Computed values

1. Si$_{2}$O$_{3}$Se (Ima2, no. 46), (010) surface: r2SCAN+rVV10 specific surface energy 1.2 J/m2
2. ScMo3C3 (Pm-3m): DFT (r2SCAN) calculated bandgap 0.0 eV